ilmenite-type cadmium metastannate(0001), thickness t = 14.8 Å
functional: DFT-PBE
remark: doubtful: it includes the strain energy of another functional's geometry
surface energy: 0.67 J m⁻²

monoclinic AlGaSbAs in Pm
functional: DFT (LDA)
remark: doubtful: it includes the strain energy of another functional's geometry
formation energy referenced to the R3m phases of GaAlSb2 and GaAlAs2: 32.88 meV per atom

Ca4In4Sb3As in R3m
functional: DFT-PBEsol
polycrystalline shear wave velocity: 2.211 km/s
Debye temperature derived from elastic moduli: 236.2 K

monoclinic calcium diantimonide (CaSb2) in P21/m, (010)-oriented surface, thickness t = 8.6 Å
functional: DFT-PBE
surface energy: 0.46 J m⁻²